formula, case, functional, remark, result
CF2 on GaN(10-10) with every surface Ga bonded to one F and every surface N bonded to one H, "adsorbed as the whole molecule, 1.01 per square nanometre", r2SCAN+rVV10, "at best metastable, as a reacted form is lower in r2SCAN+rVV10; a bond of the surface opens", length of the shortest adsorbate-to-surface C-Ga bond 1.95 Å; length of the shortest adsorbate-to-surface C-N bond 1.44 Å; maximum adsorption-induced C–F bond length change 0.069 Å
"CF2 on GaAs(100)-(2×2) whose top layer is As dimers, each capped by one H", "adsorbed as the whole molecule, 0.78 per square nanometre", r2SCAN+rVV10, "at best metastable, as a reacted form is lower in r2SCAN+rVV10; a bond of the surface opens", length of the shortest adsorbate-to-surface C-Ga bond 2.03 Å; length of the shortest adsorbate-to-surface C-As bond 2.01 Å; maximum adsorption-induced C–F bond length change 0.096 Å